optB88-vdW run on La3Al (Pm-3m) finished: energy of formation = -0.21 eV/atom
MACE-MPA-0+D3(BJ) (machine-learned potential) run on ordered In0.75Ga0.25Se0.75S0.25 (P3m1, #156) finished: energy of formation = -0.54 eV/atom
PET-OMat-S (machine-learned potential) run on Si3CGe2 (P3m1) finished: energy of formation = 0.32 eV/atom
PBE run on Ti4GaC2Bi (P-6m2) finished: energy of formation = -0.66 eV/atom